Computed values

Ag<sub>15</sub>Al<sub>16</sub>LiS<sub>24</sub>Se<sub>8</sub> (#1), (110)-oriented surface | r²SCAN | surface energy: 0.58 J/m²
PtVO4 (Cmmm) | r²SCAN | bulk modulus: 266 GPa
CuHgInTe<sub>3</sub> (#20) | r2SCAN+rVV10 | shear modulus: 18 GPa | Young's modulus: 49 GPa
As<sub>2</sub>Se<sub>2</sub>Te (#12) | DD-RSH-CAM with spin-orbit coupling | calculated band gap: 1.03 eV; vs expt.: As2Se2Te (amorphous): optical gap 1.0 eV (298 K, glass; edge at 15% transmission, 0.178 cm thick (absorption about 8 cm-1), optical transmission)
GaO<sub>3</sub>Sc (#12) | DD-RSH-CAM with spin-orbit coupling | calculated excess of the least direct gap over the band gap by DD-RSH-CAM: 0.00 eV
Ti6Pb2O (P-3m1) | r²SCAN | density: 7.96 g/cm³ | energy above competing phases: -4 meV/atom | cohesive energy: 4.82 eV/atom | states at Fermi level: 0.76 per eV per atom
GaLa<sub>2</sub>O<sub>6</sub>Sc (#14) | r²SCAN | shear modulus: 85 GPa | Young's modulus: 219 GPa
GaV<sub>8</sub> (#12) | r²SCAN | shear modulus: 55 GPa | Young's modulus: 147 GPa
IrLa<sub>4</sub>Ni<sub>3</sub> (#25), (001)-oriented surface, spin polarization neglected | r²SCAN | surface energy: 0.62 J/m²
ZnCN<sub>2</sub> (zinc cyanamide) (#166) | r2SCAN+rVV10 | magnetic moment: 0.00 μB per atom
Ga<sub>3</sub>Ni<sub>2</sub>Sr<sub>3</sub> (#12) | r²SCAN | shear modulus: 24 GPa | Young's modulus: 60 GPa
Mo<sub>3</sub>NZn<sub>3</sub> (#227) | HSE06 | calculated band gap: 0.00 eV
SnTaTi<sub>2</sub> (#225) | r²SCAN | density: 9.21 g/cm³ | energy above competing phases: 83 meV/atom | cohesive energy: 5.36 eV/atom | states at Fermi level: 0.90 per eV per atom
MgZn3O4 (Pmn21) | r2SCAN+rVV10 | volume: 11.7 Å³ per atom
Ta2Ni3Ge (P63/mmc), (20-23) surface | r²SCAN | surface energy: 2.61 J/m²
GaZr4Se8 (R-3m) | r2SCAN+rVV10 | magnetic moment: 0.00 μB per atom
Cu<sub>2</sub>La<sub>2</sub>Mg (#127) | r2SCAN+rVV10 | elongation of the equilibrium shape: 1 | flatness of the equilibrium shape: 1.05 | share of the equilibrium shape on its main form of face: 37 % | mean surface energy of the equilibrium shape: 1.077 J/m² | formation energy of a 5 nm particle: 0.047 eV per atom | sphericity of the equilibrium shape: 0.96
Ir3Sn4 (Pnma), (201) surface | r²SCAN | surface energy: 1.12 J/m²
Al<sub>3</sub>C<sub>6</sub>Zr<sub>4</sub> (#194) | r²SCAN | surface energy of the lowest termination of the easiest face: 1.75 J/m²
hexagonal yttrium indium oxide (#185), (11-20)-oriented surface | band alignment (HSE06, as a correction to r2SCAN+rVV10) | limiting barrier from CdTe by HSE06: 0.90 eV | barrier for holes from CdTe by HSE06 at the most stable face: 0.90 eV | barrier for electrons from CdTe by HSE06 at the most stable face: 1.12 eV
ZrMoN (P4/nmm) | PBEsol | magnetic moment: 0.00 μB per atom
CaTa2O6 (Pnma) | HSE06 | calculated least direct gap: 5.15 eV
Sr2Zr7O16 (R-3), interstitial Fe | the study of a defect (r2SCAN, against HSE06's band edges) | defect's formation energy in mid-gap, under the growth that favours it: 2.26 eV | interstitial's formation energy in mid-gap, from its element: 2.26 eV
Al<sub>2</sub>SnTe (#122) | HSE06 | calculated least direct gap: 1.71 eV